Computed values

- low-cristobalite SiO₂(101) (single-silanol coverage: 4.9 nm⁻²), band of the bend of OH bonded to two Hf (the lower in wavenumber of 2 such; one mode per cell) at the reacting site after the step Hf-O-H* + Hf(NMe2)4 → Hf-O-Hf(NMe2)3* + HNMe2 (earlier: HfCl4 binds at O-H and loses Cl as HCl, then H2O replaces the grafted group's Cl with OH, releasing HCl (three times)), computational cell 1.6 nm² in area: r2SCAN+rVV10 (remark: not checked against measurements; the product may have lower forms) out-of-plane IR intensity per cell 43 km/mol